Simulation summary

TASK predicts that the O interstitial near the interface between HfO2/SiO2 and Si0.75Ge0.25(001) strained to Si (0.0 Å into the Si0.75Ge0.25 from interface 1, the upper (001) face of Si0.75Ge0.25 against SiO2, bonded to 2 Si at charge 0, bonded to 2 Si at charge -2) (remark: one site in one model; a metastable level in HSE06; its rebonding leaves an atom further out short of a bond; not converged with the cell's size; the same calculation in HSE06 missed its lab check) has an E_t − E_v (-1/-2), Si0.75Ge0.25 of 0.84 eV.
TASK gives B on Si's site with added H near the interface of pseudomorphic Si0.75Ge0.25 on Si(001) (0.7 Å into the Si from interface 1) (remark: one site in one model; a metastable level in HSE06; the passivant doesn't stay bonded at the defect; the same calculation in HSE06 missed its lab check) an E_t − E_v (-1/-2), Si0.75Ge0.25 of 0.34 eV.
hybrid DFT (HSE06) gives interstitial H near the interface of SiO2 on Si0.75Ge0.25(110) strained to Si (0.4 Å into the amorphous SiO2 from interface 1, bonded to 1 Si at charge +1, bonded to 1 Si at charge -1) (remark: one site in one model; one charge is only metastable; this method missed its lab check) an E_t − E_v (+1/0), Si0.75Ge0.25 of 1.05 eV, an E_CBM(Si0.75Ge0.25) − ε(+1/0) of -0.15 eV, a thermodynamic charge-state transition energy (+1/0) measured from the valence band top of amorphous SiO2 of 4.86 eV and a depth of the (+1/0) defect level below the conduction band edge of amorphous SiO2 of 2.61 eV.